When a pair made of Al on the Hf site and Si on the Hf site in orthorhombic HfO2 (space group Pca21) (charge 0, spin 1/2, about C1 symmetry, nucleus: Hf with 7 O at 2.04 to 2.25 Å, 2.25 Å from the atom with the most spin) is calculated with PBEsol on HSE06 geometries (remark: a lower, rearranged state exists; the electron may be partly the host's own), the spin-up minus spin-down electron count in the atom's Voronoi cell is -0.006 electrons. We ran CCSD(T) with measured sublimation enthalpies and rev-vdW-DF2's formation energy of the solid on the reaction 9 Cu(P(CH3)3)Cp(g) + 13 [Al(CH3)2Cl]2(g) → Cu9Al4(s) + 9 AlCp(g) + 13 Al(CH3)Cl2(g) + 9 P(CH3)3(g) + 39 CH3(g) and found that its heat of reaction at 298 K (ΔH) is 91.43 eV. When the surface reaction CHCHCCHCCH_ads → CHCCHCCH_ads + CH_ads over Ir(100) is calculated with optB88-vdW//rev-vdW-DF2 (remark: the same calculation in rev-vdW-DF2 missed its lab check), the intrinsic activation energy of the surface step, from the adsorbed reactant is 1.11 eV. When the reactant complex of the gas-phase protolysis Cu(P(CH3)3)(acac) + HCl → Cu(P(CH3)3)Cl + Hacac (singlet; Hacac: acetylacetone (enol), acac: acetylacetonate) is calculated with PBE0-D3(BJ)//ωB97X-D3(BJ) (remark: not checked against measurements), the enthalpy relative to the separated reactants at 298 K is -67.1 kJ mol⁻¹. When an interstitial Pd atom in cubic Dy2O3 is calculated with DD-RSH-CAM (remark: a lower state may be missing; less sure for a partly filled d or f shell; the host's gap may be too wide; this method missed its lab check), the (+/0) charge transition level above the VBM is 4.13 eV, the (+/0) charge transition level below the CBM is 2.60 eV, the (0/2−) charge transition level above the VBM is 5.71 eV and the (0/2−) charge transition level below the CBM is 1.01 eV. When Ti_5 cluster on β-Si3N4(10-10) with 4.5 NH2 and 4.5 NH groups per nm² (lowest form found, unreacted with the surface) is calculated with r²SCAN+rVV10 (remark: this method missed its lab check; may include a change of the surface itself; a much lower form may have been missed; rests on an intact structure that is metastable against reacting with the surface; the flat form isn't level), the per-atom dissociation energy of the supported cluster into isolated adatoms is 1.40 eV, the energy required to detach a single atom from the cluster onto the bare surface as an isolated adatom is 1.65 eV, the energy per atom above the bulk-metal reference is 2.00 eV, the cluster binding energy per atom with respect to atoms in vacuum (> 0 if bound) is 2.87 eV and the energy cost of dividing into two surface-bound clusters with 3 and 2 atoms is 2.67 eV. We ran ωB97M-V//r²SCAN+rVV10 on the reaction Al* + 3 F* + CH4(g) → Al vacancy + AlF2(CH3)(g) + HF(g) at a top Al atom (originally bonded to 3 F and 3 O) on fluorinated (0001)-oriented alpha-phase Al2O3, fluorine areal density 10.2×10¹⁴ cm⁻² (in a rebuilt form of the surface, 1.37 nm² cell) (remark: r2SCAN+rVV10 missed its lab check on which materials etch; the surface has many rebuilt forms, and lower ones may exist) and found that its overall reaction energy per atom removed is 6.35 eV. We ran rev-vdW-DF2 on the reaction Ta((CH3)3CN)(HN(CH3)2)(N(CH3)2)N* → Ta((CH3)3CN)(N(CH3)2)N* + HN(CH3)2* on N-terminated ε-TaN(10-11) (remark: this method missed its lab check) and found that its intrinsic activation energy of the surface step, from the adsorbed reactant is 0.84 eV. We ran DFT-HSE06 on Cu on Al's site in Al2SbAs (space group P-4m2) (an ordered alloy) (remark: this method missed its lab check on levels) and found that its E_ZPL (electron capture, initial charge -1) is 0.37 eV, its reorganisation energy λ for electron capture by a centre of charge -1 is 0.16 eV, its ⟨ħω⟩ (e⁻ capture, initial q = -1) is 33 meV, its S (Huang–Rhys, lower bound) for e⁻ capture at q = -1 is 4.8 and its classical NMP barrier (e⁻ capture, initial charge state -1) is 0.07 eV. When the reaction ScI3* + Al* → ScI2* + AlI* on Al/Sc-terminated Al3Sc(111) precovered with 16.4 Al per nm² (1.16 nm² cell) is calculated with optB88-vdW//rev-vdW-DF2 (remark: the same calculation in rev-vdW-DF2 missed its lab check on clean surfaces' barriers; the surface itself rearranges), the ΔEa,app (covered − clean), with gas-phase reference states is 0.04 eV. We ran LAK on r²SCAN geometries on an O atom (bonded to 4 In; 3.92 Å from the defect) at an O vacancy holding one H (charge +1; as H on metal; the missing O was bonded to 3 In; nearest metals In at 2.1 Å, In at 2.2 Å, In at 2.9 Å, In at 3.7 Å and In at 3.7 Å) in amorphous In-Ga-Zn oxide (In:Ga:Zn = 4:1:1) (remark: such values missed their lab check; a learned potential made the glass) and found that its ¹⁷O quadrupole coupling C_Q (eQV_zz/h) is 4.13 MHz. We ran optB88-vdW//rev-vdW-DF2 on the decomposition of surface-bound MoCl4 to surface-bound MoCl3 and Cl on Mo(321) with 5.4 coadsorbed Al atoms per nm² (1.11 nm² cell) (remark: the same calculation in rev-vdW-DF2 missed its lab check on clean surfaces' barriers) and found that its transition-state energy relative to the gas-phase reactant is -4.44 eV and its ΔEa,app (covered − clean), with gas-phase reference states is 1.38 eV. When a surface Zr atom (bonded to 6 O, and to Se of the adsorbate; 1.7 Å below the adsorbate-free surface's top heavy atom) beside reacted H2Se (split into HSe (on Zr) and H (on O)) on OH-terminated m-ZrO2(-111) (4.5 bridging OH nm⁻²) (coverage 0.75 per nm²) is calculated with PBEsol ΔSCF on r²SCAN+rVV10 geometries (remark: its lab check passed, but had no case like this; its calibration, in a metal, may not carry over; other products may be lower; less sure for a transition metal in a compound), the Zr 3d5/2 BE (vs. E_vac of the adsorbate-free surface, one-point calibration to experiment) is 185.67 eV. When F on N's site next to Mn on Ga's site in wurtzite GaN (space group P63mc) (charge +1, spin 5/2, about Cs symmetry, nucleus: Ga with 4 N at 1.92 to 1.96 Å, 3.08 Å from the atom with the most spin, mean of 2 alike) is calculated with r²SCAN on HSE06 geometries (remark: the sign means little, as η is near 1), the nuclear quadrupole coupling constant (NQCC) of gallium-69 is -5.43 MHz. When the band of the antisymmetric C-H stretch of CH3 bonded to C (2 modes per cell) at the reacting site before the step Et* → CH2=CH2* + H* (earlier: Et is adsorbed alone) on clean (0001) surface of ruthenium (1.0 nm² cell) is calculated with r²SCAN+rVV10 (remark: not checked against measurements), the out-of-plane IR intensity per cell is 4.8 km/mol. We ran HSE06-D3//r²SCAN+rVV10 on SiMe3(NMe2) adsorbed on a free monolayer of MoSe2 (coverage 0.66 per nm², intact) (remark: not checked against measurements) and found that its ΔE_ads (negative means binding) is -0.79 eV. When the band of the antisymmetric P-H stretch of PH2 bonded to Si (one mode per cell) at the reacting site after the step PH3(g) → PH2* + H* (at the two atoms of one dimer (bare Si and bare Si)) on clean 2×1-reconstructed Si0.75Ge0.25(001) surface (2.4 nm² cell) is calculated with r²SCAN+rVV10 (remark: not checked against measurements; the product may have lower forms), the out-of-plane IR intensity per cell is 3.1 km/mol. We ran transition-state theory on rev-vdW-DF2//r²SCAN+rVV10 on the reaction NH3(g) → NH2* + H* (dissociative adsorption; NH2 goes to the In atom and H to the P atom) at two bonded surface atoms (bare In and bare P) on clean InP(110) slab (1.47 nm² cell) (remark: r2SCAN+rVV10 missed its lab check on barriers) and found that its log_10 r for barrier crossing from the gas phase (r in s⁻¹ per unoccupied site, p = 1 Torr, T = 400 °C) is -2.9, its log_10 r for barrier crossing from the gas phase (r in s⁻¹ per unoccupied site, p = 1 Torr, T = 550 °C) is -1.9, its log_10 r for barrier crossing from the gas phase (r in s⁻¹ per unoccupied site, p = 1 Torr, T = 700 °C) is -1.2, its common logarithm of the rate coefficient in s⁻¹ for reaction from the adsorbed state at T = 400 °C is -0.5, its common logarithm of the rate coefficient in s⁻¹ for reaction from the adsorbed state at T = 550 °C is 1.9 and its common logarithm of the rate coefficient in s⁻¹ for reaction from the adsorbed state at T = 700 °C is 3.5. When the transition state of the gas-phase ligand exchange Ti(CH3)2Cp2 + Si2H6 → TiH(CH3)Cp2 + CH3SiH2SiH3 (singlet path) is calculated with ωB97X-D3(BJ), the Ti···C separation in the bond undergoing cleavage is 2.70 angstrom, the MBO of the breaking Ti–C bond is 0.34, the Si···H separation in the bond undergoing cleavage is 1.64 angstrom, the MBO of the breaking Si–H bond is 0.39, the length of the forming Ti–H bond is 1.72 angstrom and the MBO of the forming Ti–H bond is 0.48. We ran DFT-r2SCAN on the recoil ejection of F from the surface of F/Al(111) at a coverage of 7.3 atoms/nm² (kick along the outward normal to the F atom, which has 1 F-Al bond to the surface and is outermost, 0.83 nm² cell at 0 K) (remark: this method missed its lab check on differences between elements' cohesive energies) and found that its E_removal (neutral F to infinite separation, unrelaxed) is 7.01 eV. When Pd on the Ir site in tetragonal IrO2 (space group P42/mnm) is calculated with optB86b-vdW on r²SCAN geometries (remark: not checked against measurements), the defect formation energy of dissolved Pd, chemical potentials fixed by bulk Pd and bulk Ir is 1.35 eV. We ran harmonic transition-state theory on rev-vdW-DF2 on the reaction cyclo[CCCHCHCHCH]* → CCHCHCHCHC* on Si/Ti-terminated C54-TiSi2(131) (axes a < b < c) (remark: this method missed its lab check on barriers; a much lower path may exist) and found that its 200 °C forward rate constant, log10(k/s⁻¹) is -2.0, its 300 °C forward rate constant, log10(k/s⁻¹) is 0.8, its 400 °C forward rate constant, log10(k/s⁻¹) is 2.9 and its log10 of the reverse rate constant in s⁻¹ at 300 °C is 4.7. When gaseous Nb(OEt)3 (name: triethoxoniobium) is calculated with G0W0@ωB97X-D3(BJ)//ωB97X-D3(BJ) (remark: not checked against measurements), the ionisation energy of occupied level 7, counted from the highest, degenerate levels grouped is 13.8 eV, the ionisation energy of occupied level 8, counted from the highest, degenerate levels grouped is 14.4 eV, the ionisation energy of occupied level 9, counted from the highest, degenerate levels grouped is 14.7 eV, the ionisation energy of occupied level 10, counted from the highest, degenerate levels grouped is 15.9 eV, the ionisation energy of occupied level 11, counted from the highest, degenerate levels grouped is 16.1 eV and the ionisation energy of occupied level 12, counted from the highest, degenerate levels grouped is 16.2 eV. We ran DFT-HSE06 on a pair made of an interstitial H atom and an interstitial H atom in quartz-type GeO2 (charge +1, spin 1/2, about C1 symmetry, nucleus: O with 1 H at 0.98 Å and 2 Ge at 1.80 to 2.19 Å, 2.19 Å from the atom with the most spin) (remark: this charge is never the stable one) and found that its p-projected spin magnetization within the atom's PAW sphere is 0.082 electrons. When a pair made of Si on the Ga site and Si on the Ga site in cubic GaP (in its lowest form at each charge) is calculated with DFT-HSE06 (remark: the pair may not be bound; not checked against measurements), the relaxation volume in charge state +2 with the Fermi level at the valence band maximum is -5.5 Å^3, the relaxation volume in charge state +2 with the Fermi level at the conduction band minimum is -11.9 Å^3, the biaxial strain coefficient of the defect formation energy ((001) plane, tensile positive), lowest value over all orientations, charge state +2, Fermi energy at the valence-band edge is 32 meV/%, the upper bound over defect orientations of the formation energy change per unit tensile biaxial strain in the (001) plane, charge +2, Fermi level at VBM is 39 meV/%, the minimum ∂E_form/∂ε over orientations, uniaxial tension along [110] with lateral relaxation, charge state +2, Fermi level at Ev is 16 meV/% and the maximum strain derivative of the defect formation energy over orientations, uniaxial tension along [110], charge state +2, Fermi level at the VBM is 20 meV/%. We ran r²SCAN+rVV10 on rescaled PBEsol geometries on the [11-2]-oriented open step edge on the (111) face of NiSi2 (fluorite structure, unreconstructed, terrace ending in a whole Si-Ni-Si layer, one layer high, from the vicinal (375) surface with terraces 9.5 Å wide, third lowest-energy edge termination in PBEsol at midway chemical potentials, whose least coordinated atom is Ni with 4 neighbours, with 1 fewer Si atom per period than the crystal and its terraces would have) (remark: rough, as it depends on the slab's thickness; such dipoles came out smaller than the few measured ones) and found that its step-edge dipole p_step per unit cell along the step (positive if the work function drops) is 0.017 D. We ran LAK on r²SCAN geometries on an In atom (bonded to 6 O; 3.62 Å from the defect) at interstitial H (charge -1; as H on metal; nearest metals Zn at 1.9 Å, In at 1.9 Å, Zn at 2.1 Å, Zn at 2.2 Å and In at 3.4 Å) in amorphous indium gallium zinc oxide with an atomic ratio of In:Ga:Zn = 2:1:3 (remark: such values missed their lab check, which had only other elements; a learned potential made the glass; usually not the lowest form at this charge; includes a lasting rearrangement of the glass) and found that its ¹¹⁵In NMR quadrupolar coupling parameter C_Q is 70 MHz. We ran harmonic transition-state theory on RPBE//rev-vdW-DF2 on Si2H6* dissociation to 2 SiH3* on CoSi2(111) (Si-terminated) with a preadsorbed CH2CHCH2 coverage of 6.3 nm⁻² (1.12 nm² cell) (remark: the surface itself rearranges; the search may have missed a lower arrangement of the layer; no saddle, and the path may rise further; the reactant is unbound in this method, so this means little) and found that its 200 °C forward rate constant, log10(k/s⁻¹) is -16.4, its 300 °C forward rate constant, log10(k/s⁻¹) is -11.0 and its 400 °C forward rate constant, log10(k/s⁻¹) is -7.2. We ran ωB97M-V//ωB97X-D3(BJ) on the gas-phase dissociative ionization e⁻ + CoCp(py) → Co(py) + Cp⁺ + 2 e⁻ (py: pyridine) (remark: not checked against measurements) and found that its thermochemical reaction threshold ΔE(0 K) is 11.86 eV. When an O atom (bonded to 1 In, 1 Ga and 1 Zn; 2.46 Å from the defect) at an O vacancy (charge +2; the missing O was bonded to 1 In, 2 Ga and 1 Zn; nearest metals In at 2.3 Å, Ga at 2.3 Å, Ga at 2.4 Å, Zn at 2.9 Å and Ga at 3.0 Å) in amorphous In-Ga-Zn oxide (In:Ga:Zn = 3:2:1) is calculated with HSE06 on r²SCAN geometries (remark: such values missed their lab check; a learned potential made the glass), the ¹⁷O quadrupole coupling C_Q (eQV_zz/h) is 5.47 MHz. When the reaction C-C + HBr → C-Br + H-C of one molecule with one C-C bond in amorphous C96H54 (a-C:H, [H] = 36 at.%) (at one 1.58 Å bond picked as typical, with the attacked C bonded to 2 H and 2 C, and the leaving C to 1 H and 3 C at angles of 101°, 106° and 113° to the bond) is calculated with r²SCAN+rVV10 (remark: the glass is a bond-switching model), the zero-point shift in the energy of the molecular precursor state at the bond (free gas and empty glass as reference) is 0.06 eV and the change in zero-point energy on reaction (from the free molecule and the empty glass) is 0.15 eV. When an O atom (neighbours Ga at 1.89 Å (which has 5 O), Zn at 2.01 Å (5 O), In at 2.07 Å (6 O), In at 2.15 Å (6 O)) in amorphous indium gallium zinc oxide with an atomic ratio of In:Ga:Zn = 2:2:1 (defect-free, quenched sample 5, 1 eV broadening, energy scale calibrated to ZnO's measured peak) is calculated with LAK with a full core hole on r²SCAN geometries (remark: such values missed their lab check; a learned potential made the glass), the O K-edge absorption threshold (taken at a cross-section of 0.25 Mb) is 532.40 eV, the E_centroid (O K-edge XAS, 528–548 eV) is 539.00 eV, the energy position of peak 1 of 3 in the O K-edge X-ray absorption near-edge structure is 534.3 eV, the hν at the 2nd of 3 O K-edge absorption maxima is 539.3 eV and the oxygen K-edge NEXAFS peak position (3rd peak out of 3) is 542.5 eV.